## B8 aluminium arsenide, +1% strain applied along the [0001] axis
AM05 results
minimum optical phonon frequency ω_min at the Γ point (imaginary modes negative): 154.8 1/cm

## α-ditantalum carbide
HISS results
minimum optical phonon frequency ω_min at the Γ point (imaginary modes negative): 137.1 1/cm

## TaVMoRu in P4mm
r2SCAN results
minimum optical phonon frequency ω_min at the Γ point (imaginary modes negative): 128.9 1/cm

## Ti2ZrVGe2 in P-4m2, -1.5% biaxial strain in the (001) plane
PBEsol results
minimum optical phonon frequency ω_min at the Γ point (imaginary modes negative): 111.6 1/cm

## LaFe2C2 in I4/mmm, no. 139
r2SCAN results
minimum optical phonon frequency ω_min at the Γ point (imaginary modes negative): 96.97 1/cm

## Ga4PAsSb2 in Amm2, no. 38
PBEsol results
minimum optical phonon frequency ω_min at the Γ point (imaginary modes negative): 44.45 1/cm
lattice thermal conductivity (κxx + κyy + κzz)/3 at 300 K: 18.21 W/m-K
mean phonon thermal conductivity κph at 300 K, excluding phonon-isotope scattering: 18.54 W/m-K

## In3GaP4 in P-4m2, no. 115
r2SCAN results
minimum optical phonon frequency ω_min at the Γ point (imaginary modes negative): 62.14 1/cm

## Zr2Ru in P-3m1, on the lattice of Ta2Ru
r2SCAN results
minimum optical phonon frequency ω_min at the Γ point (imaginary modes negative): 119.5 1/cm